r2SCAN+rVV10 predicts that the (-112) face of PbSiF6 (P-1, No. 2) has a surface energy per unit area of 0.46 J/m².

Boltzmann equation in r2SCAN+U predicts that ZrWO4 (I4_1/amd, No. 141) (remark: without scattering by spins) has a lattice thermal conductivity anisotropy κ_max/κ_min at 300 K (r2SCAN+U, BTE) of 1.02, a κ_lat along the lowest-conductivity axis (T = 300 K, BTE, r²SCAN+U) of 14.37 W m-1 K-1 and an average lattice thermal conductivity at 300 K (r2SCAN+U) of 14.5 W m-1 K-1.

r2SCAN+rVV10 predicts that BiGeSbO5 (Cc, No. 9) has a mean atomic volume of 14.4 Å3/atom.

r2SCAN+U predicts that WBO4 (I4_1/amd, No. 141) (temperature: 300, grain: 20) (remark: without scattering by spins) has a maximum directional κL at 300 K from the r2SCAN+U phonon Boltzmann transport equation of 57.91 W m-1 K-1, an orientation-averaged κph at 300 K with all elements monoisotopic (Boltzmann transport, r2SCAN with a Hubbard U correction) of 46.20 W m-1 K-1, a lattice thermal conductivity along the a axis at 300 K from the Boltzmann transport equation with r2SCAN+U of 39.32 W m-1 K-1, a lattice contribution to the thermal conductivity along b at 300 K (Peierls–Boltzmann equation, r2SCAN with a Hubbard U correction) of 39.32 W m-1 K-1 and a r²SCAN+U Boltzmann transport lattice thermal conductivity κ_lat along [001] at 300 K of 57.91 W m-1 K-1.

DFT-PBEsol predicts that Co4Ni4Pd (I4/mmm, No. 139) has an electrical resistivity due to phonon scattering at 300 K along the least resistive direction of 2.31 uOhm cm, a mean spin polarization of the phonon-limited electrical conductivity of 95 %, a magnitude of the mean spin polarization P of the phonon-limited conductivity of 95 % and a highest spin polarisation of the phonon-limited conductivity along any direction of 96 %.

hybrid DFT (HSE06) gives CsCuGeSe3 (P4cc, No. 103) a calculated direct band gap of 2.26 eV, a calculated density of 4.25 g cm⁻³ and a ΔE vs. competing phases of 17 meV/atom.

r2SCAN+rVV10 gives ordered GaSe0.5S0.5 (P2/m, No. 10) a calculated density of 4.44 g cm⁻³, a ΔE vs. competing phases of 27 meV/atom and an E_coh per atom of 3.66 eV/atom.

r2SCAN+rVV10 gives Hf3C2Te (P63/mmc) a magnetic moment of 0.00 μB per atom.

DFT (r2SCAN) gives ZrTaSiBO8 (I-4m2) an enthalpy of formation of -3.09 eV/atom.

r2SCAN+DMFT at 600 K with no U on the anions and a fixed double counting, paramagnetic, from the conductivity under 0.5 eV predicts that Mn2SbTe (P-6m2, No. 187) (double counting: fixed, bands: r2scan, kelvin: 600, wavelength: 5000) has a plasma energy from the DMFT conductivity integrated up to 0.5 eV of 3.28 eV.

Boltzmann equation in PET-MAD, on a structure that the potential relaxed and DFT didn't gives NaCaBi (P6_3/mmc, No. 194) (temperature: 300) an average lattice thermal conductivity at 300 K from the Boltzmann transport equation with a machine-learned potential of 1.16 W m-1 K-1, a BTE-calculated κ_latt in the direction of easiest heat flow at 300 K (ML interatomic potential) of 1.56 W m-1 K-1, a lattice thermal conductivity along the least conductive direction at 300 K (BTE, machine-learned potential) of 0.96 W m-1 K-1, a lattice thermal conductivity anisotropy ratio κ_max/κ_min at 300 K (BTE, machine-learned potential) of 1.62, a Tr(κL)/3 of the isotope-pure crystal at 300 K from the phonon Boltzmann equation with an ML interatomic potential of 1.16 W m-1 K-1 and an average phonon linewidth as a percentage of frequency at 300 K from a BTE calculation with a machine learning potential (MLP) of 5.10 %.

DFT (r2SCAN) predicts that La3Ge6N11 (P4bm, No. 100) has a calculated direct band gap of 3.44 eV.

DFT (r2SCAN) predicts that CaC (C2/c, No. 15) has a calculated density of 1.91 g cm⁻³, an E_coh per atom of 5.04 eV/atom and a Fermi-level density of states of 0.214 per eV per atom.

Boltzmann equation in r2SCAN predicts that CuZn2AlTe4 (I-4, No. 82) (temperature: 300) has a r²SCAN-calculated mean κph at 300 K of 11.6 W m-1 K-1, a lowest principal lattice thermal conductivity at 300 K from the phonon Boltzmann equation with r2SCAN force constants of 10.84 W m-1 K-1, a max-to-min anisotropy ratio of the phonon thermal conductivity at 300 K from r²SCAN BTE calculations of 1.10, a r2SCAN Boltzmann-equation mean phonon linewidth relative to frequency at 300 K of 0.92 % and a Wigner coherence term as a fraction of the total lattice thermal conductivity at 300 K (r2SCAN, Boltzmann transport) of 0.77 %.

hybrid DFT (HSE06) gives Ba2CdAsP (Cmc2_1, No. 36) a calculated band gap Eg of 1.15 eV.

r2SCAN+rVV10 predicts that Ba2Hf2(O2)F10 (C2/m, No. 12) has an enthalpy of formation of -3.88 eV/atom.

hybrid DFT (HSE06) gives ordered SnAs1.5P0.5 (Imm2, No. 44) a calculated direct band gap of 1.76 eV and a calculated density of 4.91 g cm⁻³.

r2SCAN+U gives WMo2O6 (P-31m, No. 162) a magnetic moment of 0.00 μB per atom.

Boltzmann equation in r2SCAN+D4 predicts that ZrAt2 (P6_3/mmc, No. 194) (temperature: 300) has an isotropic average of the lattice thermal conductivity tensor at 300 K (Boltzmann transport, r2SCAN meta-GGA) of 6.41 W m-1 K-1, a lowest principal lattice thermal conductivity at 300 K from the phonon Boltzmann equation with r2SCAN force constants of 0.77 W m-1 K-1, a max-to-min anisotropy ratio of the phonon thermal conductivity at 300 K from r²SCAN BTE calculations of 11.99, a r2SCAN Boltzmann-equation mean phonon linewidth relative to frequency at 300 K of 1.25 % and a Wigner coherence term as a fraction of the total lattice thermal conductivity at 300 K (r2SCAN, Boltzmann transport) of 0.32 %.

r2SCAN+rVV10 gives Er7Ga2Si6 (Immm, No. 71) an enthalpy of formation of -0.88 eV/atom.

DFT (r2SCAN) gives the (0001) surface of Li5Ni2Si2 (P-3m1) a work function of 2.74 eV.

DFT (r2SCAN) predicts that the (110) surface of CuNi3O6 (Cmmm) has a surface energy per unit area of 1.18 J/m².

DFT (r2SCAN) predicts that Sc3MoN4 (P2/c) has an enthalpy of formation of -1.78 eV/atom.

r2SCAN+D4 predicts that AsBrF2 (Pca2_1, No. 29) has an enthalpy of formation of -1.64 eV/atom.

DFT (r2SCAN) predicts that YGe2Si6O (R-3m, No. 166) has an enthalpy of formation of -0.71 eV/atom.

r2SCAN, with independent particles gives Mg8Ru5Os3B32 (Pmm2, No. 25) a k_film(248 nm) of 2.03 and an optical constant n of the film at a wavelength of 248 nm of 2.71.

r2SCAN+rVV10 predicts that SbSe2 (C2/m, No. 12) has an enthalpy of formation of -0.24 eV/atom.

Boltzmann equation in r2SCAN+rVV10 gives CuCdMnPtO6 (Pmma) (temperature: 300) (remark: without scattering by spins) an isotropic average of the lattice thermal conductivity tensor at 300 K (Boltzmann transport, r2SCAN meta-GGA) of 18.55 W m-1 K-1, a smallest principal value of the lattice thermal conductivity tensor at 300 K from r²SCAN with van der Waals interactions of 11.88 W m-1 K-1 and a κL,max/κL,min (r2SCAN+vdW, 300 K) of 2.4.

Boltzmann transport at a constant relaxation time (r2SCAN's bands fitted to HSE06's, with spin-orbit coupling) predicts that PtGeTe (P213) has a Fermi surface complexity factor at a hole concentration of 10²¹ cm⁻³ and 600 K of 9.3.

DFT (r2SCAN) gives ZnW2O6 (P2_1/c, No. 14) a mean atomic volume of 11.0 Å3/atom.

DFT-PBEsol predicts that Mg3AlHfTi3N8 (R-3m, No. 166) has a mean atomic volume of 9.7 Å3/atom.

DFT (r2SCAN) predicts that KTP-type KGeO(PO4) has an enthalpy of formation of -2.24 eV/atom.